gas-phase reaction Li(dmae) → Li + dmae, dmae: 2-dimethylaminoethoxo by PBE0-D3(BJ) → Li-O distance to the leaving ligand in the reactant 1.696 Å, Li-N distance to the leaving ligand in the reactant 2.034 Å, total Wiberg-Mayer bond order to the leaving ligand 0.29, Bader charge on the leaving ligand in the reactant -0.90 e, electronic dissociation energy to unrelaxed fragments 423 kJ/mol